## Hf4Ti2SbAs2 in I-4m2
r2SCAN results
remark: the magnetic order is undecided
net spin moment: 0.00 μB/atom